Calculated properties

GGA-PBE predicts that monoclinic Ge2 Ni1 Pd5 Si1 (space group Pm, No. 6) has a density of 9.526 g/cm³, a mean distance to the nearest neighbour of 2.465 Å, a lattice constant a of 6.673 Å, a lattice constant b of 3.419 Å, a lattice constant c of 6.695 Å and a β of the conventional cell of 119.3 °.

GGA-PBEsol gives monoclinic Ge1 Pt2 Si3 Ti2 (space group Pm, No. 6) a density of 8.804 g/cm³, a mean distance to the nearest neighbour of 2.497 Å, a lattice constant a of 6.033 Å, a lattice constant b of 3.039 Å, a lattice constant c of 6.613 Å and a β of the conventional cell of 90.36 °.

GGA-PBEsol predicts that monoclinic Nb1 P2 Ta1 (space group Pc, No. 7) (Pc site ordering, fraction of unlike pairs = 38%) has a density of 9.000 g/cm³, a mean distance to the nearest neighbour of 2.514 Å, a lattice constant a of 4.684 Å, a lattice constant b of 9.368 Å, a lattice constant c of 6.114 Å and a β of the conventional cell of 112.5 °.

DFT-LDA predicts that hexagonal N3 Ru1 Ta2 (space group P-6, No. 174) has a density of 12.88 g/cm³, a mean distance to the nearest neighbour of 2.034 Å, a lattice constant a of 5.074 Å, a lattice constant c of 2.920 Å and a mean distance from the Ru site to its 6 nearest neighbours of 2.161 Å.

GGA-PBEsol gives Ba2SnZrO6 (space group P4/mmm) a density of 6.682 g/cm³, a mean distance to the nearest neighbour of 2.243 Å, a lattice constant a of 4.175 Å, a lattice constant c of 8.279 Å and a mean distance from the Sn site to its 6 nearest neighbours of 2.075 Å.

GGA-PBE gives Al2Ag3In3 (space group P-6m2) a density of 7.052 g/cm³, a mean distance to the nearest neighbour of 2.884 Å, a lattice constant a of 6.630 Å, a lattice constant c of 4.466 Å and a mean distance from the Al site to its 12 nearest neighbours of 3.101 Å.

GGA-PBE predicts that monoclinic Li2 S4 Sc1 Ta1 (space group P2/m, No. 10) has a density of 4.519 g/cm³, a mean distance to the nearest neighbour of 2.543 Å, a lattice constant a of 6.134 Å, a lattice constant b of 3.496 Å, a lattice constant c of 6.307 Å and a β of the conventional cell of 90.27 °.

PBE+D3(BJ) gives trigonal I1 P1 Ti1 (space group P3m1, No. 156) a density of 4.982 g/cm³, a mean distance to the nearest neighbour of 2.557 Å, a lattice constant a of 3.641 Å, a lattice constant c of 5.974 Å and a mean distance from the Ti site to its 3 nearest neighbours of 2.407 Å.

GGA-PBEsol predicts that cubic perovskite lead metastannate (space group Pm-3m, No. 221) (Pmmm initial structure) has a density of 9.173 g/cm³, a mean distance to the nearest neighbour of 2.207 Å, a lattice constant a of 4.075 Å and a shortest distance from Pb to another atom of 2.882 Å. In experiments on PbSnO3 (phase not stated), the density is 8.1 g/cm³.

r2SCAN+D3(BJ) predicts that trigonal S3 Se4 Sn4 Te1 (space group P3m1, No. 156) has a density of 5.662 g/cm³, a mean distance to the nearest neighbour of 2.728 Å, a lattice constant a of 3.740 Å, a lattice constant c of 24.57 Å and a mean distance from the Sn site to its 6 nearest neighbours of 2.806 Å.

PBE+D3(BJ) gives AlB3P4 (space group P-6m2) a density of 2.114 g/cm³, a mean distance to the nearest neighbour of 1.981 Å, a lattice constant a of 3.431 Å, a lattice constant c of 14.12 Å and a mean distance from the P site to its 3 nearest neighbours of 1.981 Å.

r²SCAN gives trigonal Pb1 Si2 (space group P3m1, No. 156) a density of 5.566 g/cm³, a mean distance to the nearest neighbour of 2.506 Å, a lattice constant a of 4.192 Å, a lattice constant c of 10.33 Å and a mean distance from the Pb site to its 4 nearest neighbours of 2.628 Å.